Calculated properties

orthorhombic V4NiPd2 (space group Cmmm); r2SCAN meta-GGA; mean distance from Pd to its 12 nearest neighbours: 2.634 Å
triclinic AgPd5Al (space group P1); r2SCAN meta-GGA; mean distance from Pd to its 12 nearest neighbours: 2.771 Å
orthorhombic IrNi2Pd3 (space group Amm2); r2SCAN meta-GGA; mean distance from Pd to its 12 nearest neighbours: 2.702 Å
monoclinic NiPd3Au3Al (space group C2/c); r2SCAN meta-GGA; mean distance from Pd to its 12 nearest neighbours: 2.787 Å; mean distance from Ni to its 12 nearest neighbours: 2.778 Å